Simulation summary

Calculations on ZnGeTe3 (Pm) with PBEsol yield a formation energy of -0.05 eV/atom.

Calculations on the (110) surface of MnCoB4 (Pmm2) (9.4 Å film) with LDA yield a DOS within ~0.2 eV of EF of 0.395 states/eV per atom.

Calculations on Mn substituting for Nb in D022 NbAl3 (I4/mmm) (20% Mn) with LDA (VWN) yield a DOS within ~0.4 eV of EF of 0.204 states/eV per atom, a spin polarization around the Fermi energy of 5.81 %, a net spin magnetic moment per cell of 1.883 Bohr magnetons and a highest spin magnetic moment among all atomic sites of 2.007 Bohr magnetons.

With r2SCAN+rVV10, we obtain for N substituting for O in alpha-silver gallate (1 in 14) (remark: doubtful: the moment doesn't fit the electron count, so bands are partly filled on this k-mesh) a net spin magnetic moment per cell of 0.780 Bohr magnetons and a highest spin magnetic moment among all atomic sites of 0.128 Bohr magnetons.

With SevenNet-0+D3(BJ) (machine-learned potential), we obtain for alpha-gallium sesquioxide (0001) (R-3c) (6.7 Å film) a specific surface energy of 1.11 J/m².

Calculations on matlockite-type BaFCl (100) (10.9 Å film) with PET-MAD-S 1.6 (machine-learned potential) yield a specific surface energy of 0.52 J/m².

With r²SCAN, we obtain for the neutral Pd self-interstitial in tetragonal Y2Pd2Pb (P4/mbm) (30-atom cell, from the pure elements) a formation energy E_f of 0.61 eV.

Calculations on the (100) surface of HfZrO4 (Pmmn) (5.4 Å film) with PBEsol yield a VBM depth below vacuum of 4.69 eV.

Calculations on α-elemental gallium (010) (7.6 Å film) with PBEsol (remark: doubtful) yield a DOS within ~0.2 eV of EF of 0.403 states/eV per atom.

Calculations on Zr substituting for Hf (4-fold site) in tetragonal Hf4CN2 (I-4m2) (1 in 20) with r²SCAN yield an energy of substitution of -0.17 eV.

Calculations on Ge substituting for Al (4-fold site) in InGaAl2Se6 (Cm) (16.7% Ge) with WC yield a calculated largest energy gap near the Fermi level of 0.586 eV and a calculated electronic gap between occupied and empty levels of 0.000 eV.

Calculations on trigonal WSeTe (P-3m1) with HSE06@PBE yield a calculated direct gap Eg,dir of 1.341 eV.